Relaxed structures from a DFT study of Mo on Si's site in SiC (F-43m); 3C polytype

They can include metastable forms, forms that only their symmetry keeps from distorting, and reference structures, such as a clean host or a free molecule. Many lattices were held, and may come from another functional. Learned potentials proposed many of the starting structures, and made any amorphous part.

A supercell with the defect (108 C, 1 Mo and 107 Si atoms, net moment 2 μB), relaxed in HSE06:
216
Lattice="0 13.0701 0 -13.0701 0 0 0 0 13.0701" pbc="T T T"
Si -8.712 0 0
Si -4.358 0 0
Mo 0 0 0
Si -10.867 2.203 0.001
Si -6.535 2.179 0
Si -2.204 2.203 -0.001
Si -8.704 4.366 0
Si -4.366 4.366 0
Si 0 4.358 0
Si -10.891 6.535 0
Si -6.535 6.535 0
Si -2.179 6.535 0
Si -8.704 8.704 0
Si -4.366 8.704 0
Si 0 8.712 0
Si -10.867 10.867 -0.001
Si -6.535 10.891 0
Si -2.203 10.867 0.002
C -7.624 1.09 1.09
C -3.271 1.091 1.092
C -9.783 3.287 1.093
C -5.448 3.27 1.09
C -1.091 3.271 1.091
C -11.98 5.446 1.09
C -3.27 5.448 1.09
C -7.62 5.45 1.091
C -9.8 7.622 1.09
C -5.45 7.62 1.091
C -1.09 7.624 1.09
C -11.979 9.799 1.091
C -7.622 9.8 1.09
C -3.287 9.783 1.093
C -9.799 11.979 1.091
C -5.446 11.98 1.09
C -11.899 1.171 1.171
C -1.171 11.899 1.171
Si -10.867 0.001 2.204
Si -6.535 0 2.179
Si -8.707 2.182 2.182
Si -4.361 2.181 2.181
Si 0.001 2.203 2.204
Si -10.888 4.363 2.182
Si -6.535 4.359 2.18
Si -2.181 4.36 2.181
Si -8.711 6.535 2.18
Si -4.359 6.535 2.18
Si 0 6.535 2.179
Si -10.89 8.709 2.181
Si -6.535 8.711 2.18
Si -2.182 8.707 2.182
Si -8.71 10.889 2.181
Si -4.363 10.888 2.182
Si -0.002 10.867 2.203
Si -2.203 13.068 2.203
C -9.783 1.093 3.287
C -5.448 1.09 3.27
C -1.091 1.091 3.271
C -11.977 3.287 3.287
C -7.622 3.271 3.271
C -3.269 3.269 3.269
C -9.8 5.448 3.271
C -5.446 5.446 3.269
C -1.09 5.448 3.27
C -11.98 7.622 3.27
C -7.624 7.624 3.269
C -3.271 7.622 3.271
C -9.801 9.801 3.269
C -5.448 9.8 3.271
C -1.093 9.783 3.287
C -11.979 11.979 3.271
C -7.622 11.98 3.27
C -3.287 11.977 3.287
Si -8.704 0 4.366
Si -4.366 0 4.366
Si 0 0 4.358
Si -10.888 2.182 4.363
Si -6.535 2.18 4.359
Si -2.181 2.181 4.361
Si -8.712 4.358 4.359
Si -4.358 4.358 4.358
Si 0 4.366 4.366
Si -10.89 6.535 4.359
Si -6.535 6.535 4.358
Si -2.18 6.535 4.359
Si -8.712 8.712 4.358
Si -4.359 8.711 4.359
Si 0 8.704 4.366
Si -10.89 10.889 4.361
Si -6.535 10.89 4.359
Si -2.182 10.888 4.363
C -11.98 1.09 5.446
C -3.27 1.09 5.448
C -9.8 3.271 5.448
C -5.446 3.269 5.446
C -1.09 3.27 5.448
C -7.624 5.446 5.446
C -3.269 5.446 5.446
C -9.801 7.624 5.446
C -5.447 7.624 5.447
C -11.98 9.8 5.448
C -7.624 9.801 5.446
C -3.271 9.8 5.448
C -9.8 11.98 5.448
C -1.09 11.98 5.446
C -7.62 1.091 5.45
C -11.979 5.45 5.45
C -1.091 7.62 5.45
C -5.45 11.979 5.45
Si -10.891 0 6.535
Si -6.535 0 6.535
Si -2.179 0 6.535
Si -8.711 2.18 6.535
Si -4.359 2.18 6.535
Si 0 2.179 6.535
Si -10.89 4.359 6.535
Si -6.535 4.358 6.535
Si -2.18 4.359 6.535
Si -8.712 6.535 6.535
Si -4.358 6.535 6.535
Si 0 6.535 6.535
Si -10.89 8.711 6.535
Si -6.535 8.712 6.535
Si -2.18 8.711 6.535
Si -8.711 10.89 6.535
Si -4.359 10.89 6.535
Si 0 10.891 6.535
C -9.8 1.09 7.622
C -5.45 1.091 7.62
C -1.09 1.09 7.624
C -11.98 3.27 7.622
C -7.624 3.269 7.624
C -3.271 3.271 7.622
C -9.801 5.446 7.624
C -5.446 5.446 7.624
C -1.091 5.45 7.62
C -11.979 7.62 7.62
C -7.624 7.624 7.624
C -3.269 7.624 7.624
C -9.799 9.8 7.622
C -5.446 9.801 7.624
C -1.09 9.8 7.622
C -11.98 11.98 7.624
C -7.62 11.979 7.62
C -3.27 11.98 7.622
Si -8.704 0 8.704
Si -4.366 0 8.704
Si 0 0 8.712
Si -10.889 2.181 8.71
Si -6.535 2.18 8.711
Si -2.182 2.182 8.707
Si -8.712 4.358 8.712
Si -4.359 4.358 8.712
Si 0 4.366 8.704
Si -10.89 6.535 8.711
Si -6.535 6.535 8.712
Si -2.18 6.535 8.711
Si -8.712 8.711 8.712
Si -4.358 8.712 8.712
Si 0 8.704 8.704
Si -10.888 10.888 8.707
Si -6.535 10.89 8.711
Si -2.181 10.889 8.71
C -11.979 1.091 9.799
C -7.622 1.09 9.8
C -3.287 1.093 9.783
C -9.801 3.269 9.801
C -5.448 3.271 9.8
C -1.093 3.287 9.783
C -11.98 5.448 9.8
C -7.624 5.446 9.801
C -3.271 5.448 9.8
C -9.799 7.622 9.799
C -5.446 7.624 9.801
C -1.09 7.622 9.8
C -11.977 9.783 9.783
C -7.622 9.8 9.799
C -3.269 9.801 9.801
C -9.783 11.977 9.783
C -5.448 11.98 9.8
C -1.091 11.979 9.799
Si -6.535 0 10.891
Si -2.204 0.001 10.867
Si -8.71 2.181 10.889
Si -4.363 2.182 10.888
Si -0.002 2.203 10.867
Si -10.889 4.36 10.889
Si -6.535 4.359 10.89
Si -2.182 4.363 10.888
Si -8.711 6.535 10.89
Si -4.359 6.535 10.89
Si 0 6.535 10.891
Si -10.888 8.707 10.888
Si -6.535 8.711 10.89
Si -2.181 8.709 10.89
Si -8.707 10.888 10.888
Si -4.361 10.889 10.89
Si 0.001 10.867 10.867
Si -10.867 13.069 10.867
C -1.171 1.171 11.899
C -11.899 11.899 11.899
C -9.799 1.091 11.979
C -5.446 1.09 11.98
C -11.979 3.271 11.979
C -7.622 3.27 11.98
C -3.287 3.287 11.977
C -9.8 5.448 11.98
C -1.09 5.446 11.98
C -5.45 5.45 11.979
C -11.98 7.624 11.98
C -7.62 7.62 11.979
C -3.27 7.622 11.98
C -9.783 9.783 11.977
C -5.448 9.8 11.98
C -1.091 9.799 11.979
C -7.624 11.98 11.98
C -3.271 11.979 11.979
